Simulation summary

BiI (space group Pm-3m)
functional: LDA
remark: doubtful
density of electronic states g(E) within roughly 0.2 eV on either side of the Fermi level: 0.744 states/eV per atom

alpha-Zn3P2 (space group P42/nmc), +1.6% uniaxial strain along [100], other dimensions held
functional: PBE
average nearest-neighbour interatomic distance: 2.374 Å
d_min(Zn–first shell): 2.337 Å
longest Zn bond length in the first coordination shell: 2.638 Å

aluminium antimonide, (001) plane strained biaxially by +1%
functional: r2SCAN
lowest zone-center optical phonon frequency (negative if imaginary): 310.6 cm⁻¹

phenacite-type trigermanium tetranitride, (0001) plane strained biaxially by +1.2%
functional: PBE
E_strain: 4.323 meV/atom
average in-plane normal stress (+ tensile, − compressive): 4.412 GPa

CNNbTa (space group P3m1)
functional: PW91
mean atomic volume: 11.0 Å³ per atom

GaIn2O6Sc (space group R3), (10-10) plane strained biaxially by +3%
functional: PBEsol
remark: doubtful
E_strain: 15.87 meV/atom

Pb4S3SnTe2 (space group I4mm), +2% axial strain in the [110] direction
functional: PET-MAD-S 1.6 (machine-learned potential)
E_strain: 3.591 meV/atom
σ_uniaxial (tensile > 0): 1.894 GPa

Ge2N2O (space group Cmc2_1), (001) plane strained biaxially by +0.5%
functional: PBE
electron effective mass: 0.31 mₑ

copper thiogallate (space group P6_3/mmc)
functional: SevenNet-l3i5 (machine-learned potential)
shear modulus (VRH average): 17.18 GPa
E_VRH: 47.45 GPa
C11: 75.64 GPa
C12: 37.49 GPa
C13: 46.49 GPa
C33: 277.5 GPa

C2SnW (space group P3m1)
functional: PBE
mean atomic volume: 14.8 Å³ per atom

Ba2O6TiZr (space group Amm2)
functional: PET-OMat-S (machine-learned potential)
mean atomic volume: 14.5 Å³ per atom

InAl2Sb3 (space group P1), +4.5% uniaxial strain along [001], other dimensions held
functional: PBE
remark: doubtful: it relaxed to a cell whose proportions differ from the given one's by over 8%
E_strain: 15.98 meV/atom
σ_uniaxial (tensile > 0): 3.384 GPa

MoSSe7W3 (space group P3m1)
functional: r²SCAN+rVV10
hole effective mass m_h* harmonically averaged over directions: 0.950 mₑ

BST 50/50 (space group P4/mmm)
functional: r2SCAN
mean atomic volume: 12.4 Å³ per atom

PbPtBr6 (space group R-3m)
functional: HSE06@PBE
computed band-gap energy: 1.99 eV

nickelous carbonate (space group R-3c)
functional: PBE0
remark: not the ground state
magnetic moment per atom: 0.40 Bohr magnetons per atom